According to r²SCAN+rVV10, Ir2Si (P-3m1) has a shear modulus μ of 163 GPa and an E-modulus of 412 GPa.

According to HSE06, Ca3Al2Si3O12 (Ia-3d) has a computed minimum direct energy gap of 7.06 eV, a theoretical density of 3.60 g/cc and a formation energy ΔE$_{cp}$ relative to the most competing phases of -7 meV atom⁻¹. When it is measured, the density is 3.5 g/cm³ (grossularite, specific gravity).

At the r²SCAN level, WMnIr2 (P4/mmm) shows an average vacancy-set energy of 2.75 eV.

According to r²SCAN, the (001) surface of Ir3PtGaGe3 (Pm) has a meta-GGA (r2SCAN) adsorption energy for *H of -0.70 eV, an OH adsorption energy (r2SCAN) of -0.46 eV and a r²SCAN adsorption energy difference ΔE_H − ΔE_OH of -0.24 eV.

According to r²SCAN, monoclinic RbTaNb2O8 (P2/c) has a net magnetic moment μ of 0.00 Bohr magnetons per atom.

According to r²SCAN+D4, Nb2TeSe3I4 (P1) has a shear modulus μ of 12 GPa and an E-modulus of 29 GPa.

At the r²SCAN level, the (10-10) surface of YHfTaB6 (P-6m2) shows a specific surface energy of 2.76 J m⁻².

At the HSE06 level, monoclinic CsGaTe$_2$ (#15) shows a computed minimum direct energy gap of 2.45 eV and a computed SOC-corrected band gap of 2.07 eV.

According to r²SCAN, Ba9As2Se6 (Pnnm) has a computed minimum direct energy gap of 0.95 eV.

According to a learned potential, on slabs that it relaxed and DFT didn't, hexagonal Ta$_3$SbSe$_6$ (#182) has a weighted surface energy ⟨γ⟩ from the Wulff construction (slabs optimised with an ML potential, not with DFT) of 0.43 J m⁻², an area fraction of the dominant facet family in the Wulff shape (MLIP-relaxed slabs, no DFT relaxation) of 67 %, a Wulff shape flatness (MLIP-relaxed slabs, no DFT relaxation) of 4.12, an elongation of the equilibrium crystal shape from slabs relaxed with a machine-learned potential rather than DFT of 1 and a sphericity Ψ of the Wulff construction from slabs optimized with a machine-learned interatomic potential and not with DFT of 0.67.

At the r²SCAN (on a learned potential's structures, which DFT didn't relax again where its forces were small, with any size correction from that potential's own relaxations) level, rhombohedral CaSnO$_3$ (#148) (ion: Cu, by: interstitial, directions: 1) shows a copper interstitial migration energy along the most favorable pathway of 1.73 eV.

At the HSE06 level, triclinic Ba$_{16}$Sr$_7$CuU$_8$O$_{48}$ (#2) shows a theoretical density of 6.76 g/cc and a formation energy ΔE$_{cp}$ relative to the most competing phases of 17 meV atom⁻¹.

According to r²SCAN, a trigonal Mg$_3$Ni$_2$(10$\bar{1}$0) slab (#164) (no spin) has a specific surface energy of 1.07 J m⁻².

According to r²SCAN, hexagonal Hf$_3$Tl$_2$B$_4$ (#187) has a bulk modulus of 144 GPa.

According to r²SCAN, Cu at infinite dilution in tetragonal Nb$_4$WSi$_3$ (#140) has an E$_{sol}$(Cu) of 0.79 eV, an enthalpy of solution of Cu at saturation of 0.96 eV, a Cu-induced volume change per dopant atom of 0.1 Å3 and a solution enthalpy difference (at saturation minus from the element) of 0.16 eV.

According to HSE06, cubic Lu$_3$Al$_5$O$_{12}$ (#230) has a computed VBM–CBM gap of 6.61 eV. In experiments on Lu3Al5O12 (Ia-3d), the optical gap is 7.5 eV (garnet, Ce3+-activated phosphor host).

According to r²SCAN, rhombohedral CeZrC$_2$ (#166) has a shear modulus μ of 105 GPa and an E-modulus of 263 GPa.

According to r²SCAN, Y5Sb4 (Cmce) has a theoretical density of 6.06 g/cc, a formation energy ΔE$_{cp}$ relative to the most competing phases of 45 meV atom⁻¹, an E$_{coh}$ per atom of 4.64 eV/atom and a density of states at the Fermi energy of 0.57 per eV per atom.

At the r²SCAN level, Nb4Ru5Sn4 (P-43m) shows a theoretical density of 9.29 g/cc, a formation energy ΔE$_{cp}$ relative to the most competing phases of 82 meV atom⁻¹, an E$_{coh}$ per atom of 5.68 eV/atom and a density of states at the Fermi energy of 0.92 per eV per atom.

At the GW (G0W0 from r²SCAN) level, MoTeSe (P-6m2) (start: r²SCAN) shows a computed VBM–CBM gap of 0.73 eV.

According to r²SCAN, Tl2HfO3 (Pnma) has a V/N of 21.8 Å³/atom.

At the r²SCAN level, triclinic YHf$_5$Zr$_{10}$O$_{29}$F (#1) shows a net magnetic moment μ of 0.00 Bohr magnetons per atom.

At the r²SCAN level, a B2 YIr(211) slab shows a workfunction of 3.21 eV.

At the r²SCAN level, cubic Fe$_2$AlGe (#225) shows a net magnetic moment μ of 0.00 Bohr magnetons per atom.

At the r²SCAN level, a tetragonal Sc$_2$Si$_2$O$_7$(102) slab (#96) (remark: perhaps lowered by a distortion) shows a specific surface energy of 1.44 J m⁻².

At the r²SCAN level, monoclinic La$_2$VReSb$_2$O$_{12}$ (#11) shows a V/N of 17.3 Å³/atom.

At the RPBE level, tetragonal ThPd$_5$Cd$_2$ (#139) (remark: −0.46 eV and −0.49 eV on other faces) shows a ΔE_H (RPBE) of -0.04 eV.

At the r²SCAN level, orthorhombic W$_3$Mo$_3$Re$_2$Si$_{16}$ (#47) shows a net magnetic moment μ of 0.00 Bohr magnetons per atom.

At the r²SCAN level, monoclinic ScMn$_{31}$Si$_8$B$_{12}$ (#6) shows a bulk modulus of 155 GPa.

At the r²SCAN level, cubic Ni$_3$IrN (#221) (remark: the magnetic order is undecided) shows a maximum on-site magnetic moment of 0.08 μ_B, a magnetisation μ$_{0M}$ of 0.05 T, a Fermi-level spin polarization magnitude of 1 % and an E(lowest non-FM order) − E(FM) of 0.0 meV per magnetic atom.

According to r²SCAN+U, triclinic NiTi$_7$V$_7$O$_{24}$(PO$_4$) (#1) (remark: the magnetic order is undecided) has a net magnetic moment μ of 0.18 Bohr magnetons per atom.

At the r²SCAN level, FeNi3 (I4/mmm) shows a theoretical density of 8.88 g/cc, a formation energy ΔE$_{cp}$ relative to the most competing phases of 33 meV atom⁻¹, an E$_{coh}$ per atom of 4.75 eV/atom and a density of states at the Fermi energy of 0.98 per eV per atom.